First-principles data

Crystal; System; Method; Remark; Energy difference between final and initial states, E_f − Ei [eV]
host Si-O bond close to the interface of an amorphous La₂O₃ film on amorphous SiO₂; 2.7 Å into the amorphous SiO2 from interface 1, total charge 0, reaction: among the atoms of Si-O + HF, a step that breaks La-F, La-O, La-O, La-O, La-F, O-Si and O-H and forms La-O, La-O, La-O, La-O, La-H, O-H and Si-F; HISS; "one path at one site in one model; may include a change elsewhere in the stack; not checked against measurements"; 0.51
regular Si-O bond near the interface of SiO2 on relaxed Si0.25Ge0.75(001); 2.1 Å into the amorphous SiO2 from interface 1, total charge 0, reaction: among the atoms of Si-O + H2, a step that breaks Si-O and H-H and forms Si-H and O-H; r2SCAN meta-GGA; "one path at one site in one model; not checked against measurements"; 1.91
threefold As with two Ga and one As neighbour, carrying a dangling bond, near the interface of Al₂O₃ on As-terminated GaAs(001); 1.6 Å into the GaAs from interface 2, the lower As-terminated (001) face of GaAs against Al2O3, total charge 0, reaction: among the atoms of As-H + HF, a step that breaks As-H, As-H, Ga-As and Al-F and forms As-As, As-H, Ga-H, Al-F, O-Al and Al-F; r2SCAN+rVV10; "one path at one site in one model; an end point may not be fully relaxed; the path dips below its start; not checked against measurements"; 0.49
unsaturated As bond with As, Ga and In back-bonds, one each, near the interface of Al₂O₃ on As-terminated In₀.₅Ga₀.₅As(001); 1.4 Å into the In0.5Ga0.5As from interface 2, the lower As-terminated (001) face of In0.5Ga0.5As against Al2O3, total charge 0, reaction: among the atoms of As• + H2S, a step that forms As-S; r2SCAN+rVV10; "one path at one site in one model; the start was held apart, and is no minimum; not checked against measurements"; -0.31
a Si dangling bond (backed by two Si and one O) near the interface of HfSiO4 on Si(001); 0.7 Å into the Si from interface 1, the upper (001) face of Si against HfSiO4, total charge 0, reaction: Si• + H2O → Si-OH + H; r2SCAN meta-GGA; "one path at one site in one model; the start was held apart, and is no minimum; the released atom ends up bonded, not free; the path dips below its start; not checked against measurements"; -0.81
a regular Si-O bond near the interface of SiO2 on the polar faces of 4H-SiC; 1.7 Å into the amorphous SiO2 from interface 1, the Si face, (0001), of 4H-SiC against SiO2, total charge 0, reaction: among the atoms of Si-O + HF, a step that breaks F-H and forms Si-F and O-H; HISS; "one path at one site in one model; not checked against measurements"; 1.01
an O vacancy near the interface of amorphous HfO2 on amorphous SiO2; 1.4 Å into the amorphous SiO2 from interface 2, total charge +1, reaction: H in the O vacancy → the vacancy + H on a nearby anion; r2SCAN meta-GGA; "one path at one site in one model; an end point may not be fully relaxed; may include a change elsewhere in the stack; the reactants have a lower arrangement; not checked against measurements"; 1.04
threefold-coordinated In atom (two As neighbors, one O neighbor, one dangling bond) near the HfO₂/In-terminated InAs(001) interface; 0.3 Å into the InAs from interface 1, the upper cation-terminated (001) face of InAs against HfO2, total charge 0, reaction: among the atoms of In• + HF, a step that breaks As-In and F-H and forms As-H; r2SCAN meta-GGA; "one path at one site in one model; not checked against measurements"; -0.40